When sulvanite-type Cu3TaS4 in P-43m is calculated with DFT (r2SCAN), the shear modulus is 27 GPa and the elastic modulus (E) is 67 GPa.

We ran Boltzmann equation in r2SCAN+rVV10 on ordered Mg0.75Cd0.25Po in No. 164 and found that its mean fractional phonon linewidth ⟨Γ/ω⟩ at T = 300 K from vdW-corrected r²SCAN is 9.3 %.

When tin diselenide in No. 166 (carriers: electrons) is calculated with PBEsol, with the gap widened to HSE06's, the optical dielectric constant ε∞ with the gap opened to match HSE06 is 8.5 and the total (electronic + ionic) dielectric constant with the gap shifted to that of HSE06 is 15.9.

When PdMgF6 in No. 148 is calculated with DFT (LDA), the calculated bandgap is 2.0 eV.